Calculated properties

Compound, Space group, Theory, Optical anisotropy Δn (n_e − n_o)
vacancy-ordered double perovskite Rb2SnBr6, Fm-3m, DFT-PBEsol, 0.000